Q: What does PBE0-D3(BJ) on r2SCAN+rVV10 geometries give for one Xe atom in organosilicate glass (SiCOH) with two methyl groups to three Si (modelled as Si27C18O45H54) (at one cell's bottleneck, centred 2.39 Å from the nearest atom of the undisturbed glass, closest contact Xe to H 2.91 Å) (remark: not checked against measurements; the glass is a bond-switching model)?
A: The barrier to permeation (highest point of the easiest path through the glass, relative to the free gas) is 0.39 eV and the barrier to diffusion (highest point of the easiest path through the glass, relative to the lowest site) is 0.64 eV.

Q: What does PBE0-D3(BJ) on r2SCAN+rVV10 geometries give for one NH3 molecule in hydrogenated amorphous silicon carbide (a-SiC:H, 42 at.% H, Si40C44H60 cell) (at one cell's bottleneck, centred 1.47 Å from the nearest atom of the undisturbed glass, closest contact H to H 1.58 Å) (remark: not checked against measurements; the glass is a bond-switching model; a lower path may be missing)?
A: The barrier to permeation (highest point of the easiest path through the glass, relative to the free gas) is 1.63 eV and the barrier to diffusion (highest point of the easiest path through the glass, relative to the lowest site) is 1.66 eV.